[r2SCAN] tetragonal Pt₅InGa (P4/mmm) (remark: doubtful): room-temperature resistivity = 18.9 μΩ-cm